Calculated properties

At the PBEsol level, the (001) surface of RbAgS3 [C2/c] (14.0 Å film) shows an IP of 4.57 eV.

According to HSE06, a two-dimensional structure of ordered HfSe₁.₂Te₀.₈ has an IP of 5.25 eV.

According to PBEsol, the (010) surface of Ba2SrIn2As4 [C2/m] (8.7 Å film) has an IP of 3.14 eV.

According to PBEsol, the (100) facet of Pb₃Sn₂SeTe₄ [#44] (8.9 Å thick film) has an IP of 4.41 eV.

According to SG4, the (001) facet of NaCdAs [#62] (4.0 Å thick film) has an IP of 3.14 eV.

At the BEEF-vdW level, the (112̄0) facet of CdHgSeTe [#160] (8.9 Å thick film) shows an IP of 5.54 eV.

At the HSE06 level, a (11-20) film of KRhF6 (about 8 Å thick, with Cl for the outermost F) shows an IP of 7.55 eV.

According to TASK, the (110) surface of wolframite-type MgMoO4 [P2/c] (7.2 Å film) has an IP of 7.95 eV.

According to r2SCAN, the (110) facet of CsBr₂ [#139] (13.8 Å thick film) has an IP of 5.84 eV.

According to HSE06, a (001) surface slab of YAgS₂ (with a thickness of about 12 Å, orientation given in the ordered crystal's own axes) has an IP of 6.02 eV.

At the HSE06 level, the (010) surface of Al2Te3 [Cc] (19.0 Å film) shows an IP of 5.55 eV.

According to HSE06, the (100) surface of SnSi4C2Ge3 [Imm2] (7.0 Å film) has an IP of 5.06 eV.

At the r2SCAN level, the (112̄0) facet of MgPb₃SnS₅ [#160] (8.1 Å thick film) (remark: doubtful: the cells may differ in a second way, such as a distortion that only some of them made, so their differences needn't come from the stated change) shows an IP of 4.79 eV.

According to PBEsol, the (101) facet of Ba₃Y₂O₆ [#139] (12.8 Å thick film) has an IP of 4.09 eV.

At the HSE06 level, the (010) facet of KH₂N [#18] (10.5 Å thick film) shows an IP of 3.78 eV.

According to sX-LDA, the (001) surface of CsInBr2 [C2/c] (10.0 Å film) has an IP of 4.77 eV.